We ran r²SCAN ΔSCF on r²SCAN+rVV10 geometries on a surface Al atom (bonded to 5 O, and to S of the adsorbate; level with the adsorbate-free surface's top heavy atom) beside reacted EtSH (split into C2H5S (on Al) and H (on O)) on bare α-Al2O3(1-102) (coverage 0.82 per nm²) (remark: its lab check passed, but had no case like this; other products may be lower) and found that its Al 2p3/2 CLS relative to the substrate component is -0.26 eV, its Al 2p3/2 XPS shift due to initial-state effects, measured from the substrate's own peak is -0.22 eV and its Al 2p3/2 final-state shift vs. the substrate line is -0.04 eV.